{"compound": "In3BN3P", "space_group": "P3m1", "method": "HSE06 hybrid DFT", "remark": "doubtful: it includes the strain energy of another functional's geometry", "E_form [eV per atom]": -0.02}
{"compound": "Al4NP3", "space_group": "Amm2", "method": "GGA-PBEsol", "E_form [eV per atom]": -0.59}
{"compound": "Y2MoO6", "space_group": "I-42m", "method": "GGA-PBEsol", "E_form [eV per atom]": -2.95}
{"compound": "BaTl₂Te₄", "space_group": "Cccm", "method": "r2SCAN meta-GGA", "E_form [eV per atom]": -0.73}
{"compound": "LuGaB₂O₆", "space_group": "R-3", "method": "GGA-PBEsol", "E_form [eV per atom]": -2.69}
{"compound": "Pt₃Zn₂Sb", "space_group": "P-3m1", "method": "r2SCAN+SOC", "E_form [eV per atom]": -0.31}
{"compound": "Pb₃S₂Se", "space_group": "P-3m1", "method": "r2SCAN meta-GGA", "E_form [eV per atom]": -0.69}
{"compound": "ordered Ti₀.₇₅Zr₀.₂₅C", "space_group": "P-6m2", "method": "rSCAN", "remark": "doubtful: it includes the strain energy of another functional's geometry", "E_form [eV per atom]": -0.84}